r²SCAN+D3(BJ) predicts that AsSc5Te4 (#71) has a ΔEf of -1.4 eV/atom.
PBEsol+D3(BJ) predicts that AlCsS2 (#15) has a hole conductivity effective mass (directional harmonic mean) of 2.009 m0.
LDA+SOC predicts that C2WZr2 (#127) has a DOS near EF (about ±0.2 eV) of 0.243 states/eV per atom.
PET-OMat-S (machine-learned potential) predicts that Cd5PbS6 (#156) has a volume of 28 Å³/atom.